Calculated properties

Task: estimate the transition-state theory on ωB97M-V//r2SCAN+rVV10 result for bis(hexafluoroacetylacetonato)copper adsorbed on a full inhibitor layer of (dimethylamino)trimethylsilane (bound by SiMe3(NMe2) + H* → SiC3H9* + C2H7N; 2.8 per nm²), less one molecule per cell, on amorphous SiO2 with 4.1 OH per nm² (1.45 nm² cell) (remark: not checked against measurements; one patch of a glass that a learned potential made; the slab has a lower form; with estimated vibrations).
Answer: Arrhenius E_des for intact molecular desorption at 250 °C 0.91 eV, base-10 logarithm of the rate constant for desorption of the intact molecule in s⁻¹ at 150 °C 7.6, base-10 logarithm of the rate constant for desorption of the intact molecule in s⁻¹ at 250 °C 9.7 and base-10 logarithm of the rate constant for desorption of the intact molecule in s⁻¹ at 350 °C 11.1

Q: What does transition-state theory on rev-vdW-DF2//r2SCAN+rVV10 give for (ethylcyclopentadienyl)(pyrrolyl)ruthenium adsorbed on a full inhibitor layer of bis(dimethylamino)dimethylsilane (bound by SiMe2(NMe2)2 → SiC4H12N* + C2H6N*; 1.1 per nm²), less one molecule per cell, on pristine (100) surface of TiN (1.78 nm² supercell) (remark: not checked against measurements; with estimated vibrations)?
A: The Arrhenius E_des for intact molecular desorption at 250 °C is 2.39 eV, the base-10 logarithm of the rate constant for desorption of the intact molecule in s⁻¹ at 150 °C is -10.5, the base-10 logarithm of the rate constant for desorption of the intact molecule in s⁻¹ at 250 °C is -5.1 and the base-10 logarithm of the rate constant for desorption of the intact molecule in s⁻¹ at 350 °C is -1.4.

Q: What does transition-state theory on optB88-vdW//r2SCAN+rVV10 give for (cyclopentadienyl)trimethoxohafnium adsorbed on a full inhibitor layer of acetic acid (bound by AcOH + OH* → C2H3O2* + H2O; 6.7 per nm²), less one molecule per cell, on amorphous HfO2 with 6.7 OH/nm² (1.19 nm² supercell) (remark: not checked against measurements; one patch of a glass that a learned potential made; with estimated vibrations)?
A: The Arrhenius E_des for intact molecular desorption at 250 °C is 0.86 eV, the base-10 logarithm of the rate constant for desorption of the intact molecule in s⁻¹ at 150 °C is 8.1, the base-10 logarithm of the rate constant for desorption of the intact molecule in s⁻¹ at 250 °C is 10.1 and the base-10 logarithm of the rate constant for desorption of the intact molecule in s⁻¹ at 350 °C is 11.4.

Q: What does transition-state theory on optB88-vdW//r2SCAN+rVV10 give for bis(ethylbenzene)molybdenum adsorbed on amorphous InGaZnO4 with 6.9 OH/nm² (1.16 nm² supercell) (remark: not checked against measurements; an electron probably moves on adsorption; one patch of a glass that a learned potential made; the slab has a lower form)?
A: The Arrhenius E_des for intact molecular desorption at 250 °C is 1.47 eV, the base-10 logarithm of the rate constant for desorption of the intact molecule in s⁻¹ at 150 °C is 0.6, the base-10 logarithm of the rate constant for desorption of the intact molecule in s⁻¹ at 250 °C is 4.0, the base-10 logarithm of the rate constant for desorption of the intact molecule in s⁻¹ at 350 °C is 6.2 and the base-10 logarithm of the rate constant for desorption of the intact molecule in s⁻¹ at 450 °C is 7.9.